{"formula": "tetragonal Ba4Hf3O10", "sg": "#139", "xc": "HSE06", "volume [Å³/atom]": 15}